Formula; Space group; System; Theory; Remark; E_surf [J/m2]
W4Gd2O15 (111) surface; #14; -; DFT (r2SCAN); -; 0.60
BiGa16Y7 (10-12) surface; #191; -; DFT (r2SCAN); perhaps lowered by a distortion; 1.12
Al3CuPN5 (130) surface; #20; -; DFT (r2SCAN); may be polar; 2.41
tau-Ni21Ta2B6 (110) surface; -; without spin polarization; DFT (r2SCAN); -; 2.75
W2O3 (10-14) surface; #167; -; r2SCAN+U; -; 1.83
TlHoW2O8; C2/c; (110) surface; DFT (r2SCAN); -; 0.70
AlNi6Nb (100) surface; #123; without spin polarization; DFT (r2SCAN); -; 2.66
BaGeAs2 (110) surface; #122; -; DFT (r2SCAN); -; 0.43